Simulation summary

compound & space group & theory & result & measured \\
\hline
ScFeCo4 & F-43m & r2SCAN meta-GGA & calculated density 7.37 g/cm^3; cohesion energy 4.74 eV atom⁻¹; total DOS at the Fermi energy 0.929 per eV per atom & - \\
SrP2O6 & Fdd2 & r2SCAN meta-GGA & calculated density 3.06 g/cm^3; E_compound − E_competing phases 28 meV atom⁻¹; cohesion energy 5.55 eV atom⁻¹ & SrP2O6 (amorphous): density = 3.2 g/cm³ \\